## clean (0001) face of hexagonal-phase La₂O₃, reaction La(tfac)2* + Htfac(g) → La(tfac)3* + H* (on O) (tfac = trifluoroacetylacetonate) at a top La atom (originally bonded to 6 O), periodic surface cell, 1.20 nm² in area
ωB97M-V//r2SCAN+rVV10 results
remark: not checked against measurements; crowded by its periodic images
ligand uptake energy (negative = exothermic): -2.22 eV

## fluorinated rutile SnO₂(110) slab with 9.3 surface F per nm², reaction Sn(OiPr)3* + F* + iPrOH(g) → Sn(OiPr)4* + HF(g) at a top Sn atom (originally bonded to 5 O and 1 F), periodic surface cell, 1.29 nm² in area
rev-vdW-DF2//r2SCAN+rVV10 results
remark: not checked against measurements; a state may be metastable; crowded by its periodic images; sensitive to the slab's thickness
ligand uptake energy (negative = exothermic): 0.79 eV

## (-111) crystal plane of beta-phase ZrF₄, as a surface, reaction Zr(NMe2)* + F* + HNMe2(g) → Zr(NMe2)2* + HF(g) at a top Zr atom (originally bonded to 6 F), periodic surface cell, 1.80 nm² in area
HSE06-D3(BJ)//r2SCAN+rVV10 results
remark: not checked against measurements; a state may be metastable
ligand uptake energy (negative = exothermic): 1.21 eV

## α-AlF₃ (11-20) surface, reaction Al(HCOO)* + F* + HCOOH(g) → Al(HCOO)2* + HF(g) at a top Al atom (originally bonded to 5 F), periodic surface cell, 1.39 nm² in area
ωB97M-V//r2SCAN+rVV10 results
remark: not checked against measurements
ligand uptake energy (negative = exothermic): -1.12 eV

## (001) surface of SnF₄, reaction SnI3* + F* + HI(g) → SnI4* + HF(g) at a top Sn atom (originally bonded to 6 F), periodic surface cell, 1.65 nm² in area
RPBE//r2SCAN+rVV10 results
remark: not checked against measurements; a state may be metastable
ligand uptake energy (negative = exothermic): -0.16 eV

## GaF3(01-12) at its fivefold site, reaction Ga* + PEt3(g) → Ga(PEt3)* at a top Ga atom (originally bonded to 5 F), 2.01 nm² cell
r2SCAN+rVV10 results
remark: not checked against measurements; a state may be metastable
ligand uptake energy (negative = exothermic): -2.60 eV

## β-PbF2(111), reaction Pb(acac)* + F* + Hacac(g) → Pb(acac)2* + HF(g) at a top Pb atom (originally bonded to 7 F), 1.35 nm² cell
HSE06-D3(BJ)//r2SCAN+rVV10 results
remark: not checked against measurements; a state may be metastable; may include a rearrangement of the surface
ligand uptake energy (negative = exothermic): -0.03 eV

## m-ZrO₂(-111) fluorinated to 18.0 F per nm², reaction Zr(HCOO)2* + F* + HCOOH(g) → Zr(HCOO)3* + HF(g) at a top Zr atom (originally bonded to 6 F; already out on the surface, 6.4 Å from its lattice site), reconstructed surface, 1.33 nm² cell
rev-vdW-DF2//r2SCAN+rVV10 results
remark: not checked against measurements; includes a rearrangement of the surface; the surface has many rebuilt forms, and lower ones may exist; the surface is metastable, as it has a lower form
ligand uptake energy (negative = exothermic): 0.11 eV

## fluorine-passivated α-Al₂O₃(0001) with 10.2 fluorine atoms per nm², reaction Al(CH3COO)* + F* + CH3COOH(g) → Al(CH3COO)2* + HF(g) at a top Al atom (originally bonded to 3 F and 3 O), reconstructed surface, 1.37 nm² cell
rev-vdW-DF2//r2SCAN+rVV10 results
remark: not checked against measurements; the surface has many rebuilt forms, and lower ones may exist
ligand uptake energy (negative = exothermic): -0.48 eV

## (111) surface of BaF₂, reaction BaCl* + F* + SiCl4(g) → BaCl2* + SiFCl3(g) at a top Ba atom (originally bonded to 7 F), periodic surface cell, 1.48 nm² in area
r2SCAN+rVV10 results
remark: not checked against measurements
ligand uptake energy (negative = exothermic): -0.73 eV

## unmodified β-Ga₂O₃(010) surface, reaction Ga* + iPrOH(g) → Ga(OiPr)* + H* (on O) at a top Ga atom (originally bonded to 3 O), periodic surface cell, 1.37 nm² in area
r2SCAN+rVV10 results
remark: not checked against measurements; a state may be metastable; the surface is metastable, as it has a lower form
ligand uptake energy (negative = exothermic): -3.21 eV

## (111) surface of CdF₂, reaction Cd* + F* + H2(g) → CdH* + HF(g) at a top Cd atom (originally bonded to 7 F), periodic surface cell, 1.50 nm² in area
r2SCAN+rVV10 results
remark: not checked against measurements; a state may be metastable
ligand uptake energy (negative = exothermic): 1.49 eV